Simulation summary

With r2SCAN+D4, we obtain for CH4N2S in P21/c, #14 a me* of 1.08 m_0.

With r2SCAN+D3(BJ), we obtain for ScPS4 in P-1, #2 (-2.25% biaxial strain in the (001) plane, other dimensions held) a me* of 0.95 m_0.

Calculations on SnO in Pmn21, #31 with HSE06+D3(BJ) yield a me* of 0.34 m_0.

With HSE06+D3, we obtain for C6H12N3OP in R3m, #160 (at 8 GPa) a me* of 0.88 m_0.

Calculations on TlNbO4 in P2/c with HSE yield a me* of 0.82 m_0.

With WC, we obtain for tetragonal scheelite BiVO4 in I41/a (+0.8% biaxial strain in the (001) plane) a me* of 1.06 m_0.

Calculations on C14H10N4O4 in P-1, #2 (-2.4% uniaxial strain along [100]) with r2SCAN+D3(BJ) yield a me* of 3.31 m_0.

Calculations on Rb2TeO4 in I4/mmm with HSE12 yield a me* of 0.70 m_0.

With MS2, we obtain for Ge4RuP4 in P1, #1 (remark: doubtful) a me* of 0.26 m_0.

With HSE, we obtain for Cd3S2Te in Cm, #8 (+4.5% biaxial strain in the (001) plane) a me* of 0.14 m_0.

Calculations on ScInN2 in P-3m1, #164 with HLE16 yield a me* of 0.22 m_0.

Calculations on SnHgK2S4 in C2, #5 with DFT-LDA yield a me* of 0.31 m_0.

Calculations on WMn3O6 in R-3, #148 (-1% uniaxial strain along [11-20]) with r²SCAN (remark: not the ground state; doubtful) yield a me* of 1.83 m_0.

With HSE, we obtain for MgZn2Si2O7 in P-421m, #113 a me* of 0.40 m_0.

Calculations on CdHg2SSe2 in Imm2 with TASK yield a me* of 0.07 m_0.

With r²SCAN, we obtain for Cu2SiSe3 in Cmc21 a me* of 0.14 m_0.